First-principles data

According to vdW-DF3-opt2, monoclinic V-Rh compound VRh (P2/m) ((001)-plane biaxial strain: +1%) has a DOS within ~0.2 eV of E_F of 0.771 states/eV per atom, a ΔE vs. the undeformed cell of 3.668 meV atom⁻¹ and a mean in-plane stress σ_∥ (positive = tensile) of 4.234 GPa.
At the LC-ωPBE level, triclinic Ra3Sr3Se2O4 (P-1) shows a calculated E_g (direct) of 7.522 eV.
At the PBEsol level, AlB2-type MgB2 (P6/mmm) (+1.5% uniaxial strain along [11-20]) (remark: without LO-TO splitting) shows a highest optical phonon frequency at Γ of 689 cm-1.
At the WC level, monoclinic In2ZnGeN4 (Pm) (remark: doubtful: it includes the strain energy of another functional's geometry) shows an enthalpy of formation of -0.1 eV/atom.